trigonal Nd₂S₂Te in P3̄m1 was studied in r²SCAN+rVV10, where its stiffness matrix element C11 equals 93.2 GPa, its stiffness matrix element C12 equals 57.0 GPa, its stiffness matrix element C13 equals 46.4 GPa, its stiffness matrix element C33 equals 87.4 GPa, its stiffness matrix element C44 equals 37.9 GPa and its stiffness matrix element C14 equals 6.2 GPa.

triclinic Li₄MnO₁₂VW₂ in P1 was studied in r²SCAN+U shifted to the HSE06 gap, where its computed absorption threshold measured from the band-gap energy equals 0.67 eV, its threshold energy for direct absorption of 10 per micrometer equals 3.83 eV, its optical absorption coefficient for vertical transitions at a wavelength of 589 nm equals 0.00 per μm and its maximum theoretical PV efficiency for a 0.5-micrometer-thick absorber (direct absorption only) equals 8.1 %.

Within r²SCAN+U, BaCo2Sn2O7 in C2/m is found to have a magnitude of the Co quadrupole coupling constant of 100 MHz, a highest zero-field quadrupole resonance frequency of the Co nuclei of 21.4 MHz, an EFG Vzz (Sn) of -4.93 ×10²¹ V/m² and an asymmetry parameter η of the Sn EFG tensor of 0.02.

tetragonal Mg₆O₈VZn in P4/mmm was studied in r²SCAN + spin-orbit coupling, where its orbital magnetic moment of vanadium with spins along c equals -0.023 μB and its V orbital magnetic moment (spin quantization axis along a) equals -0.022 μB.

cubic Ba₂MnO₆Sn in Fm3̄m was studied in HSE06, where its highest Mn on-site moment magnitude within atom-centered spheres equals 2.67 μB.

Within r2SCAN, orthorhombic AuPd₆Zn₅ in Immm is found to have a ρλ product along the least favorable axis of 17.9 ×10⁻¹⁶ Ω m².

MgB4O7 in Cmcm was studied in r²SCAN + spin-orbit coupling, where its spin-orbit-induced spin splitting in the valence band equals 0.00 meV, its valence-band spin-splitting coefficient α equals 0.00 eV Å, its conduction-band spin splitting Δc equals 0.00 meV and its coefficient α of the linear-in-k spin splitting in the conduction band equals 0.00 eV Å.

CrNpF6 in R-3 was studied in r²SCAN+U, where its electron mass m* in the basal (ab) plane equals 2.5 m_e and its effective electron mass in the c direction equals 2.4 m_e.

Within r²SCAN + spin-orbit coupling, Fr2KMoCl6 in Fm-3m is found to have an orbital magnetic moment of molybdenum with spins along c of -0.055 μB and a Mo orbital magnetic moment (spin quantization axis along a) of -0.055 μB.

Within r²SCAN+U+rVV10, hexagonal Br₃NiRb in P6₃/mmc is found to have a magnetic moment of 0.00 μ_B/atom.

monoclinic BBaS₄Sc in P2₁/m was studied in r2SCAN, where its EFG Vzz (Ba) equals 7.77 ×10²¹ V/m², its asymmetry parameter η of the Ba EFG tensor equals 0.52, its magnitude of the Ba quadrupole coupling constant equals 44.3 MHz, its highest zero-field quadrupole resonance frequency of the Ba nuclei equals 23.1 MHz, its EFG Vzz (Sc) equals -3.32 ×10²¹ V/m² and its asymmetry parameter η of the Sc EFG tensor equals 0.82.

Within r²SCAN+rVV10, monoclinic C₅H₄NBr₃ in C2/m is found to have a bandgap pressure coefficient αP of -96.0 meV/GPa, a computed band-gap deformation potential dE_g/d ln V of 1.17 eV, a computed volume deformation potential of the minimum direct band gap of 0.62 eV and an incompressibility K of 12.2 GPa.